DFT results

Formula  Case  Functional  Remark  Magnetic moment of the Co solute [μB]
Co-doped (11$\bar{2}$4)[1$\bar{1}$00] symmetric tilt grain boundary in hcp Ru  dopant on Ru site, 3.1 dopant atoms/nm²  DFT-PBEsol  the functionals differ on the solute's moment  0.27
grain-boundary Co in fcc Cu (Σ13 symmetric tilt, plane (320), axis [001])  dopant on Cu site, 1.45 dopant atoms/nm²  DFT (LDA)  the solute's site lies off the boundary plane  1.44
NiAl (CsCl structure) Σ3 (112)[1$\bar{1}$0] STGB containing Co substituted for Ni  with 4.98 solute atoms per square nanometre  DFT (LDA)  the solute's site lies off the boundary plane; the functionals differ on the solute's moment  0.00
Co substituting for Si at the Σ3 (112)[1-10] symmetric tilt grain boundary in fluorite CoSi2  with 2.89 solute atoms per square nanometre  DFT-r2SCAN  the functionals differ on the solute's moment  1.40
Co at the Σ7 (321)[-111] symmetric tilt grain boundary in bcc W  substituting for W, 5.32 solute atoms per nm²  DFT-r2SCAN  the solute changed the boundary's structure; the functionals differ on the solute's moment  0.86
fcc Rh Σ5 (210)[001] symmetric tilt grain boundary with Co segregant  dopant on Rh site, 1.24 dopant atoms/nm²  DFT-PBEsol  -  1.68